[optB88-vdW//r2SCAN+rVV10] α-cristobalite SiO₂(101) with 4.9 Q³ silanols per nm², reaction O-H* + Hf(NEtMe)4 → O-Hf(NEtMe)3* + HNEtMe (Hf(NEtMe)4 = tetrakis(ethylmethylamido)hafnium), 1.63 nm² cell (remark: not checked against measurements): final-state energy with products adsorbed, relative to reactants at infinite separation = -2.76 eV, reaction energy between isolated reactants and isolated products = -1.88 eV, byproduct desorption energy, E_des = 0.88 eV
[r2SCAN+rVV10] amorphous HfO₂ surface with an OH density of 6.7 nm⁻², reaction O-H* + HfCl4 → O-HfCl3* + HCl at a full inhibitor layer of CF3C2H4SH (bound by CF3C2H4SH + OH* → C3H4SF3* + H2O; 3.3 per nm²), 1.19 nm² cell (remark: an unconfirmed saddle; one patch of a glass that a learned potential made): Bader net atomic charge of the reacting O at the saddle point = -1.30 e, Bader net atomic charge of the reacting H at the saddle point = 0.43 e, Bader net atomic charge of the reacting Hf at the saddle point = 2.50 e, Bader net atomic charge of the reacting Cl at the saddle point = -0.48 e
[r2SCAN+rVV10] clean (0001) facet of Ru, reaction CoCp(CO)2 → Co(C5H5)(CO)* + CO* (CoCp(CO)2 = dicarbonyl(cyclopentadienyl)cobalt) at a full inhibitor layer of acetic acid (bound by AcOH → C2H3O2* + ½ H2; 7.6 per nm²), 1.57 nm² cell (remark: not checked against measurements; from a constrained structure, not a true saddle; its electronic state is in doubt; the inhibitors move aside, over an unknown barrier): apparent barrier (transition state vs. separated reactants) = 5.91 eV, surface reaction barrier starting from the adsorbed state = 6.39 eV
[rev-vdW-DF2//r2SCAN+rVV10] clean (110) facet of W, H2O adsorbed on a full inhibitor layer of butanethiol (bound by BuSH → C4H9S* + ½ H2; 6.1 per nm²), 1.48 nm² cell (remark: r2SCAN+rVV10 missed its lab check on layers' densities and losses; includes a rearrangement of the surface): molecular adsorption energy, E(surface + molecule) − E(surface) − E(molecule) = 0.04 eV
[rev-vdW-DF2//r2SCAN+rVV10] clean (111) facet of Cu, reaction [C6H6N]* + Si2Cl6 → Cl* + [C6H6N]Si(SiCl3)Cl2 at a full inhibitor layer of aniline (bound by aniline → C6H6N* + ½ H2; 5.4 per nm²), less one molecule per cell,, 1.48 nm² cell (remark: not checked against measurements): final-state energy with products adsorbed, relative to reactants at infinite separation = -1.36 eV
[r2SCAN+rVV10] bare TiN(100), reaction Mo(cht)(CO)3 → Mo(cht)(CO)2* + CO* (and then CO leaves to the gas; Mo(cht)(CO)3 = tricarbonyl(cycloheptatriene)molybdenum) at a full inhibitor layer of pyridine (bound by pyridine → C5H4N* + ½ H2; 4.5 per nm²), less one molecule per cell,, 1.78 nm² cell (remark: a spectator ligand has slipped on or left its metal; an unconfirmed saddle): Bader net atomic charge of the reacting Ti at the saddle point = 1.96 e, Bader net atomic charge of the reacting Mo at the saddle point = 1.38 e, Bader net atomic charge of the reacting C at the saddle point = 1.02 e